DFT results

O vacancy near the interface of SiO2 on the polar faces of 4H-SiC, 5.2 Å into the amorphous SiO2 from interface 1, the Si face, (0001), of 4H-SiC against SiO2, total charge +1, reaction: Si-H-Si → Si-Si + H on a nearby anion / HISS (remark: one path at one site in one model; not checked against measurements) / barrier for the forward reaction 2.68 eV
an N dangling bond (backed by two Al and one Ga) near the interface of SiO2 on the polar faces of Al0.25Ga0.75N, 0.8 Å into the Al0.25Ga0.75N from interface 2, the N face, (000-1), of Al0.25Ga0.75N against SiO2, total charge 0, reaction: N-H + H′2 → N-H′ + HH′ / HISS (remark: one path at one site in one model; not checked against measurements) / barrier for the forward reaction 1.76 eV / reverse energy barrier 1.76 eV / EFS − EIS 0.00 eV